Calculated properties

When the InAlP (93.75% In)/InAsP (68.75% P) interface (substrate: InP(001)) is calculated with HSE06 + spin-orbit coupling, the conduction band step from In0.9375Al0.0625P to InAs0.3125P0.6875 is -0.232 eV, the valence band step from InAs0.3125P0.6875 to In0.9375Al0.0625P is -0.232 eV, the theoretical band gap E_g of In0.9375Al0.0625P is 1.483 eV and the theoretical band gap E_g of InAs0.3125P0.6875 is 1.020 eV. When Hg0.4375Cd0.25Mg0.3125Te/Cd0.9375Mg0.0625Te on CdTe(001) is calculated with HSE06 + spin-orbit coupling, the conduction band step from Hg0.4375Cd0.25Mg0.3125Te to Cd0.9375Mg0.0625Te is 0.334 eV, the valence band step from Cd0.9375Mg0.0625Te to Hg0.4375Cd0.25Mg0.3125Te is 0.079 eV, the theoretical band gap E_g of Hg0.4375Cd0.25Mg0.3125Te is 0.946 eV and the theoretical band gap E_g of Cd0.9375Mg0.0625Te is 1.359 eV. When the AlGaN (81.25% Al)/AlN interface (substrate: Al0.8125Ga0.1875N(0001)) is calculated with HSE06 + spin-orbit coupling, the conduction band step from Al0.8125Ga0.1875N to AlN is 0.370 eV, the theoretical band gap E_g of Al0.8125Ga0.1875N is 5.086 eV and the theoretical band gap E_g of AlN is 5.531 eV. When the KTaO3/SrZr0.5Ge0.5O3 interface (substrate: KTaO3(001)) is calculated with a dielectric-dependent hybrid + spin-orbit coupling (remark: this method failed a lab check: barrier for electrons), the conduction band step from KTaO3 to SrZr0.5Ge0.5O3 is 2.757 eV.